Crystal; System; Functional; Remark; Harmonic wavenumber (intensity-weighted mean) [cm-1]
uncovered (110) face of molybdenum; band of the antisymmetric deformation of CH3 bonded to Si (2 modes per cell) at the reacting site before the step Cl* + SiMe3* → SiMe3Cl (earlier: SiMe3Cl dissociates at its bond to Cl), 1.1 nm² supercell; DFT (PBEsol); such values missed their lab check in r2SCAN+rVV10; 1370